Computed values

| Formula | Space group | System | Method | Remark | Conduction-band effective mass [m₀] | measured |
|---|---|---|---|---|---|---|
| rock salt barium monoselenide | Fm$\bar{3}$m, cubic | under uniaxial strain of +1.2% in the [111] direction | DFT (PBEsol) | - | 0.40 | - |
| I1 K2 Mn1 P1 | Ima2, orthorhombic | (100) biaxial strain, ε = +1% | DFT (PBE) | not the ground state | 1.11 | - |
| Li2TaSbO6 | R3 | - | revPBE | - | 0.67 | - |
| hexagonal cadmium(II) selenide | - | - | DFT-LDA | - | 0.04 | electron mass 0.13 m_e (wurtzite, 300 K) |
| Al2 B1 N4 Sc1 | Cm, monoclinic | in the unit cell of GaAl$_{2}$BN$_{4}$ | optB88-vdW | - | 1.51 | - |
| Ba2 Bi1 O6 Ta1 | Pmm2, orthorhombic | - | LAK | - | 1.40 | - |
| Al2 As2 B1 P1 | Imm2, orthorhombic | - | WC | - | 0.35 | - |
| akimotoite (magnesium metasilicate) | R$\bar{3}$, rhombohedral | at p = 2.5 GPa | DFT (PBEsol) | - | 0.40 | - |
| Al3 B1 N4 | Cm, monoclinic | - | r2SCAN meta-GGA | - | 0.50 | - |
| strontium dicarbide-II | C2/c, monoclinic | under uniaxial strain of -3% in the [001] direction | DFT (PBE) | - | 0.52 | - |
| ordered AgCl$_{0.5}$I$_{0.5}$ | R$\bar{3}$m, rhombohedral | - | GFN1-xTB (tight binding) | - | 0.51 | - |
| ordered WS$_{1.25}$Se$_{0.75}$ | P3m1, trigonal | - | DFT-LDA | - | 0.60 | - |
| Ga2 In2 O8 Si1 | C2/m, monoclinic | - | DFT (PBE) | - | 0.24 | - |
| In1 N4 Sc1 Y2 | C2/m, monoclinic | - | DFT (PBEsol) | - | 0.37 | - |
| Mg2Zn3O5 | Cm | +3% shear strain between [010] and [001] | PBEsol+D3(BJ) | - | 0.24 | - |
| Al4As3Sb | R3m | at 4 GPa | DFT (PBE) | - | 0.32 | - |
| Hf1 S1 Se1 | - | free-standing 2D crystal | r2SCAN meta-GGA | - | 0.38 | - |
| Cd3HgZn2S6 | Cm | +2.4% uniaxial strain along [100] | DFT (PBE) | - | 0.11 | - |
| ordered Hg$_{0.5}$Zn$_{0.5}$S | P3m1, trigonal | - | DFT (PBEsol) | - | 0.06 | - |
| S2 Se1 Zn3 | I$\bar{4}$m2, tetragonal | - | DFT (PBEsol) | - | 0.14 | - |
| Ge1 Li2 Pb1 S4 | I$\bar{4}$, tetragonal | - | DFT (PBEsol) | - | 0.91 | - |
| Al2 C1 S1 | R3m, rhombohedral | (0001) biaxial strain, ε = -1.2% | DFT (PBE) | - | 0.33 | - |
| CdHgI4 | P-4m2 | - | r²SCAN+D3(BJ) | - | 0.26 | - |
| As1 S3 Tl3 | R3m, rhombohedral | shear strain of +2.25% between the [0001] and [11$\bar{2}$0] directions | GLLB-SC | - | 0.38 | - |